formula & symmetry & system & functional & remark & result \\
\hline
ordered PbTe$_{0.5}$S$_{0.5}$ & R-3m & +3% biaxial strain in the (0001) plane, other dimensions held & r2SCAN & - & lowest optical phonon at the zone centre (negative if imaginary) -60.98 cm⁻¹ \\
GaY$_{2}$BN$_{4}$ & P3m1 & - & PET-OMat-S (machine-learned potential) & without LO-TO splitting & top optical phonon 1225 cm-1 \\
Sr$_{3}$Si$_{2}$Sb$_{4}$ & C2/c & - & r2SCAN & - & density 4.527 g/cm³; mean distance to the nearest neighbour 2.786 Å; lattice constant a 9.768 Å; lattice constant b 18.18 Å; lattice constant c 7.959 Å; β of the conventional cell 123.2 ° \\
RuAl2 & P4/mmm & - & PBEsol & - & elastic constant C13 89.61 GPa; elastic constant C33 339.7 GPa; elastic constant C44 74.61 GPa \\
ScGaO$_{3}$ & R3c & - & PBE & without LO-TO splitting & top optical phonon 626 cm-1 \\
Ge$_{5}$C$_{7}$ & Cm & - & r2SCAN & - & shortest distance from C to its first shell of neighbours 1.340 Å; longest distance from C to its first shell of neighbours 2.172 Å \\
SrPbTi$_{2}$O$_{6}$ & P4/mmm & +0.75% biaxial strain in the (001) plane & PET-MAD-S 1.6 (machine-learned potential) & - & lowest optical phonon at the zone centre (negative if imaginary) -170.0 cm⁻¹ \\
AuAlS$_{2}$ & P4/mmm & +1% biaxial strain in the (010) plane, other dimensions held & LDA & - & theoretical band gap 0.0 eV \\
Ba3Cr2MnO9 & C2 & - & r2SCAN & - & net moment 0.5 μB/atom \\
La$_{5}$AgPb$_{3}$ & P6$_{3}$/mcm & +1.6% biaxial strain in the (10-10) plane & r2SCAN & doubtful & density of states within about 0.4 eV of the Fermi level 0.855 states/eV per atom \\
Hf4SSe6Te & P3m1 & - & PBE & doubtful: it includes the strain energy of another functional's geometry & energy of formation -1.4 eV/atom \\
HfGeSi$_{4}$N$_{8}$ & Pm & +1.2% biaxial strain in the (001) plane & GFN1-xTB (tight binding) & - & theoretical smallest direct gap 2.116 eV \\
LuYNi$_{4}$Si$_{4}$ & C2/m & +0.75% biaxial strain in the (001) plane & PBE & - & density of states within about 0.2 eV of the Fermi level 0.643 states/eV per atom; energy relative to the unstrained cell 1.503 meV/atom; mean in-plane stress, positive in tension 2.029 GPa \\
BaSrRu2O6 & P4/mmm & - & SevenNet-l3i5 (machine-learned potential) & - & lowest optical phonon at the zone centre (negative if imaginary) 75.06 cm⁻¹ \\
Rb4AgFeF8 & C2/m & -1% uniaxial strain along [010] & SevenNet-l3i5 (machine-learned potential) & not the ground state & volume 20 Å³/atom \\
Li$_{2}$TaPO$_{6}$ & R3 & - & RPBE & doubtful: it includes the strain energy of another functional's geometry & energy of formation -2.1 eV/atom \\
ZrSiC$_{2}$ & P3m1 & +1% uniaxial strain along [1-100] & PBE & - & lowest optical phonon at the zone centre (negative if imaginary) 36.33 cm⁻¹ \\
Pb$_{6}$GaBi & R-3m & - & PET-OMat-S (machine-learned potential) & - & volume 31 Å³/atom \\
CdHgZnSe3 & Imm2 & - & MACE-MPA-0 (machine-learned potential) & without LO-TO splitting & top optical phonon 191 cm-1 \\
AuGaNCl & R3m & - & vdW-DF & - & volume 17 Å³/atom \\
rutile MgF$_{2}$ & P4$_{2}$/mnm & +3% biaxial strain in the (001) plane, other dimensions held & LDA & - & energy relative to the unstrained cell 12.32 meV/atom; mean in-plane stress, positive in tension 6.553 GPa \\
HfTaC2 & P4/mmm & - & MACE-MPA-0 (machine-learned potential) & - & energy of formation -0.9 eV/atom \\
Rb$_{7}$VAs$_{4}$ & Pmn2$_{1}$ & - & PBE & - & largest spin moment on one atom 0.000 μB \\
LiScS$_{2}$ & P3m1 & +1% biaxial strain in the (0001) plane & PBE+D3(BJ) & - & lattice constant a 3.966 Å; lattice constant c 18.08 Å; density 2.347 g/cm³; mean distance to the nearest neighbour 2.398 Å; shortest distance from S to its first shell of neighbours 2.307 Å; longest distance from S to its first shell of neighbours 2.794 Å \\